iron beryllium silicide FeBe$_4$Si (F-43m, cubic) by r²SCAN → density-of-states mass of conduction electrons 3.7 m_e, N$_C$ (300 K) 1.8e+20 cm^-3, energy separation to the next conduction band 1.56 eV, hole effective mass 1.4 m_e, density of states effective mass of holes 4.7 m_e, N$_V$ (300 K) 2.6e+20 cm^-3
intermetallic CeNiGa (Pnma, orthorhombic) by r²SCAN → nearest-neighbour Ni–Ga distance 2.42 Å, nearest-neighbour Ce–Ni distance 2.81 Å
intermetallic ScGa$_3$Al$_2$ (Cmmm, orthorhombic) by r²SCAN → σ$_{abs}$/V for a small spherical nanoparticle in water at λ = 400–700 nm 7.6 μm²/μm³, σ$_{abs}$/V for a small spherical nanoparticle in water at λ = 700–1350 nm 2.5 μm²/μm³
cesium cerium gold telluride CsCeAuTe$_3$ (Cmcm, orthorhombic) by r2SCAN+rVV10 shifted to the HSE06 gap → zero-frequency electronic refractive index 2.97, high-frequency dielectric constant 8.80, refractive index at 589 nm 2.85, Δn (long-wavelength limit) 0.541, Δn(589 nm) 0.561, direct absorption onset at α = 1 μm⁻¹ 1.45 eV
Ba$_2$Ag$_2$CuZnF$_{14}$ (C2/c, monoclinic) by r²SCAN → computed minimum direct band gap 0.16 eV
SrCeCuSe2S (Cmcm) by r2SCAN+rVV10 shifted to the HSE06 gap → computed optical absorption onset relative to E$_g$ 0.90 eV, direct absorption onset at α = 10 μm⁻¹ 4.24 eV, optical absorption coefficient for vertical transitions at a wavelength of 589 nm 0.00 per μm, ideal solar cell efficiency η (thickness L = 0.5 μm, direct absorption) 5.6 %
RaBeCl4 (Pnna) by r2SCAN+rVV10 → chlorine 3p occupation number per atom 5.6, mean energy of the filled chlorine 3p states measured from the valence band edge -1.33 eV
lanthanum iridium aluminum germanide La$_2$Ir$_4$AlGe$_3$ (P-4m2, tetragonal) by r²SCAN → total DOS at the Fermi energy calculated with SOC 0.57 per eV per atom
intermetallic LaIr$_4$In (F-43m, cubic) by r²SCAN → colour parameter L* 86, CIELAB a* -2, b* 9, CIELAB chroma C* 9
CaCu4As2 (P42/mnm) by r²SCAN → V$_{zz}$ at the Ca nucleus -1.20 ×10²¹ V/m², electric field gradient asymmetry η at the calcium nucleus 0.19, size of the Ca NMR quadrupolar coupling C$_Q$ 1.18 MHz, frequency of the uppermost Ca NQR line 0.252 MHz, V$_{zz}$ at the Cu nucleus 1.05 ×10²¹ V/m², electric field gradient asymmetry η at the copper nucleus 0.10
Ni8Al2Sn (C2/m) by r²SCAN → ħω_p (intraband, unscreened) 4.08 eV, lowest unscreened intraband plasma energy over electric-field directions 3.86 eV, lowest plasmon energy 17.94 eV, LSPR quality factor −ε′/ε″ (λ = 633 nm) 0.48, solar energy absorption of an opaque layer 36 %, T$_{vis}$ of a 10 nm film 30 %
Na$_5$TeO$_6$ (C2/m, monoclinic) by r²SCAN → nearest-neighbour Te–O distance 1.94 Å, nearest-neighbour Na–O distance 2.29 Å
Tl$_5$IF$_4$ (C2/m, monoclinic) by r2SCAN shifted to the HSE06 gap with spin–orbit coupling → refractive index for 589 nm light polarised parallel to the b-axis 2.38, refractive index at 589 nm in a direction 13° from the a axis 2.53, index of refraction at 589 nm for light polarized 15° from the c-axis 2.71
intermetallic Sr$_3$YMg$_4$ (P4/mmm, tetragonal) by r²SCAN → yttrium 4d occupation number per atom 2.6, mean energy of the filled yttrium 4d states measured from the Fermi level -1.01 eV
GdTeI (Pmmn) by HSE06 → computed band gap 2.12 eV
ytterbium chromium silicide YbCr$_2$Si$_2$ (I4/mmm, tetragonal) by r²SCAN → first-neighbor distance r(Si–Si) 2.36 Å, nearest-neighbour Cr–Si distance 2.50 Å, nearest-neighbour Yb–Si distance 3.04 Å